{"compound": "AlMnLa2O6", "space_group": "R-3, no. 148", "method": "r2SCAN+rVV10", "average DOS within approximately ±0.2 eV of the Fermi level [states/eV per atom]": 0.301, "spin polarization near EF [%]": 100, "largest local spin magnetic moment μ_spin [μB]": 3.496}
{"compound": "Zn3CuSe4", "space_group": "P-43m", "method": "HSE", "remark": "doubtful: the average over energy may be far from the value at the Fermi level itself, and can even change the other way", "average DOS within approximately ±0.2 eV of the Fermi level [states/eV per atom]": 0.403}
{"compound": "Co2Ru2NbZr", "space_group": "Imm2, no. 44", "system": "lattice parameters set to TiNbRu2Co2 values", "method": "r2SCAN+rVV10", "average DOS within approximately ±0.2 eV of the Fermi level [states/eV per atom]": 1.028}
{"compound": "V2C", "space_group": "P-3m1, no. 164", "system": "lattice parameters set to Ta2C values", "method": "GGA-PBEsol", "average DOS within approximately ±0.2 eV of the Fermi level [states/eV per atom]": 1.041, "average Fermi velocity [10⁵ m/s]": 1.540, "elastic stiffness coefficient c11 [GPa]": 23.12, "elastic stiffness coefficient c12 [GPa]": -200.6, "elastic stiffness coefficient c13 [GPa]": -130.1, "elastic stiffness coefficient c33 [GPa]": -0.48}
{"compound": "Rh2NpGe2", "space_group": "I4/mmm, no. 139", "method": "rVV10", "average DOS within approximately ±0.2 eV of the Fermi level [states/eV per atom]": 1.158, "spin polarization near EF [%]": 58.84, "largest local spin magnetic moment μ_spin [μB]": 3.792}
{"compound": "OsV2", "space_group": "P-3m1, no. 164", "method": "GGA-PBEsol", "average DOS within approximately ±0.2 eV of the Fermi level [states/eV per atom]": 0.635, "average Fermi velocity [10⁵ m/s]": 4.867}
{"compound": "ZnLiGe", "space_group": "P63/mmc, no. 194", "method": "OFR2", "average DOS within approximately ±0.2 eV of the Fermi level [states/eV per atom]": 0.217}
{"compound": "RhCo4Ga5", "space_group": "P4/mmm", "system": "-1% uniaxial strain along [001]", "method": "HSE", "average DOS within approximately ±0.2 eV of the Fermi level [states/eV per atom]": 0.315, "spin polarization near EF [%]": -17.65, "largest local spin magnetic moment μ_spin [μB]": 1.185}
{"compound": "SnSe", "space_group": "P63/mmc", "method": "LDA", "average DOS within approximately ±0.2 eV of the Fermi level [states/eV per atom]": 0.191, "average Fermi velocity [10⁵ m/s]": 6.178, "Hill shear modulus [GPa]": 21.52, "Hill-averaged Young's modulus [GPa]": 56.88, "Poisson's ratio (Hill)": 0.322, "polycrystalline longitudinal elastic wave velocity vl [km/s]": 3.643, "experimental value": "SnSe (Pnma): longitudinal speed of sound = 2730 m/s, or 2.73 km/s (ultrasonic pulse echo); SnSe (α, Pnma): shear modulus = 16 GPa, Young's modulus = 39 GPa, Poisson's ratio = 0.22"}
{"compound": "Ag8Ni", "space_group": "I4/mmm", "system": "+3% biaxial strain in the (001) plane, other dimensions held", "method": "LDA", "remark": "doubtful", "average DOS within approximately ±0.2 eV of the Fermi level [states/eV per atom]": 0.358}
{"compound": "ScGdSi", "space_group": "I4/mmm, no. 139", "system": "+4.5% (001) biaxial strain, out-of-plane dimension fixed", "method": "GGA-PBEsol", "average DOS within approximately ±0.2 eV of the Fermi level [states/eV per atom]": 0.979, "spin polarization near EF [%]": 6.11, "largest local spin magnetic moment μ_spin [μB]": 6.972, "elastic strain energy [meV/atom]": 44.14, "mean in-plane stress (negative in compression) [GPa]": 6.511}
{"compound": "Ni2V", "space_group": "I4/mmm, no. 139", "method": "GGA-PBEsol", "average DOS within approximately ±0.2 eV of the Fermi level [states/eV per atom]": 0.766, "average Fermi velocity [10⁵ m/s]": 2.320, "elastic stiffness coefficient c11 [GPa]": 254.9, "elastic stiffness coefficient c12 [GPa]": 270.8, "elastic stiffness coefficient c13 [GPa]": 161.2, "elastic stiffness coefficient c33 [GPa]": 401.5}
{"compound": "AuPdYb2Sb2", "space_group": "P-4m2, no. 115", "method": "AM05", "average DOS within approximately ±0.2 eV of the Fermi level [states/eV per atom]": 0.463}
{"compound": "Ni5Ru3", "space_group": "Cmmm, no. 65", "method": "TM", "average DOS within approximately ±0.2 eV of the Fermi level [states/eV per atom]": 1.546}
{"compound": "MgLa2FeS6", "space_group": "R-3", "method": "BEEF-vdW", "average DOS within approximately ±0.2 eV of the Fermi level [states/eV per atom]": 0.617, "spin polarization near EF [%]": -77.11, "largest local spin magnetic moment μ_spin [μB]": 1.552}
{"compound": "Au2Ag2Sn3", "space_group": "Amm2", "method": "LDA", "average DOS within approximately ±0.2 eV of the Fermi level [states/eV per atom]": 0.363}
{"compound": "GaReMoC", "space_group": "P-3m1, no. 164", "system": "lattice parameters set to MoMnGaC values", "method": "rMGGAC", "average DOS within approximately ±0.2 eV of the Fermi level [states/eV per atom]": 0.735}
{"compound": "Al4AuSc2Ge2", "space_group": "I4/mmm, no. 139", "system": "lattice parameters set to Sc2NiAl4Ge2 values", "method": "MS-B86bl", "average DOS within approximately ±0.2 eV of the Fermi level [states/eV per atom]": 0.380}
{"compound": "CuPt5", "space_group": "P-62m, no. 189", "system": "[0001]–[1-100] shear strain: +5.4%", "method": "rev-vdW-DF2", "average DOS within approximately ±0.2 eV of the Fermi level [states/eV per atom]": 1.622}
{"compound": "Pt3Ta2", "space_group": "Immm, no. 71", "method": "GGA-PBEsol", "average DOS within approximately ±0.2 eV of the Fermi level [states/eV per atom]": 0.524}
{"compound": "Ti3Co2Ga3", "space_group": "P-62m", "method": "GGA-PBEsol", "average DOS within approximately ±0.2 eV of the Fermi level [states/eV per atom]": 0.544}
{"compound": "Cu2AlRh", "space_group": "Pmm2, no. 25", "system": "biaxially strained by -1% in the (001) plane", "method": "LAK", "average DOS within approximately ±0.2 eV of the Fermi level [states/eV per atom]": 0.377}
{"compound": "Hf3STe5", "space_group": "P3m1", "method": "rev-vdW-DF2", "average DOS within approximately ±0.2 eV of the Fermi level [states/eV per atom]": 0.258}
{"compound": "Ru3Ta3GeSi2", "space_group": "P-62m, no. 189", "method": "r²SCAN", "average DOS within approximately ±0.2 eV of the Fermi level [states/eV per atom]": 0.580}